Q: What does HSE06 give for Cs2CaI2Cl2 (No. 139) (remark: doubtful: it includes the strain energy of another functional's geometry)?
A: The enthalpy of mixing ΔH_mix from the I4/mmm end members Cs2CaI4 and Cs2CaCl4 is 64.74 meV/atom.

Task: estimate the r2SCAN result for Cs2CaICl3 (No. 71) (remark: doubtful: the cell and its end members may not have kept one structure).
Answer: enthalpy of mixing ΔH_mix from the I4/mmm end members Cs2CaI4 and Cs2CaCl4 63.04 meV/atom